Calculated properties

Formula	Theory	Remark	k_hop,down per path (T = 25 °C) [s⁻¹]	k_hop,down per path (T = 100 °C) [s⁻¹]	k_hop,down per path (T = 250 °C) [s⁻¹]	k_hop,down per path (T = 400 °C) [s⁻¹]
Rh/Rh(111), single adatom at an A-type step with alternating Rh and Ti edge atoms	transition-state theory on r²SCAN+rVV10 with PBEsol's prefactor	this method missed its lab check on barriers; the slab's magnetism may be an artefact; the added element's arrangement is assumed	0.032	19	29000	1.6e+06
Ir/Ir(111), single adatom at an A-type step with alternating Ir and Co edge atoms	transition-state theory on RPBE with PBEsol's prefactor	the same calculation in r2SCAN+rVV10 missed its lab check on barriers; the adatom is metastable, as it's lower once it enters or rearranges the surface; the added element's arrangement is assumed	4.7	1000	480000	1.5e+07
a single Cu adatom at an A step (with a square microfacet), with Mg in every second site of its edge, of Cu(111)	transition-state theory on PBEsol with r²SCAN+rVV10's prefactor	the same calculation in r2SCAN+rVV10 missed its lab check on barriers; the adatom is metastable, as it's lower once it enters or rearranges the surface; the added element's arrangement is assumed	20	4400	2.1e+06	6.5e+07
one adsorbed W atom at a close-packed step edge of W(110)	transition-state theory on r²SCAN+rVV10	this method missed its lab check on barriers; the slab's magnetism may be an artefact	6.3e-27	3.8e-19	2.8e-10	2.4e-05